First-principles data

When V₃Te₄Se₂ (space group #12) is calculated with r2SCAN+rVV10, the 4p-projected electron count per Se site in the occupied bands is 4.5 and the occupied Se 4p band center relative to the Fermi level is -3.16 eV.